{"formula": "alpha-cristobalite SiO2 (101) surface carrying 4.9 × 10¹⁴ single silanols/cm²", "case": "band of the skeletal bend at CH bonded to two C and Ir (mixed with the antisymmetric Ir-C stretch of CH bonded to two C and Ir; the 2nd highest in wavenumber of 4 such; 2 modes per cell) at the reacting site after the step O-H* + Ir(MeCp)(chd) → O-Ir(chd)* + MeCpH (chd = 1,3-cyclohexadiene), A_cell = 1.6 nm²", "xc": "r2SCAN+rVV10", "remark": "such values missed their lab check in r2SCAN+rVV10; the product may have lower forms; less sure, as it couples to atoms that were held", "harmonic wave number of the lowest-energy mode in the band [cm-1]": 616, "highest harmonic frequency in the band [cm-1]": 639}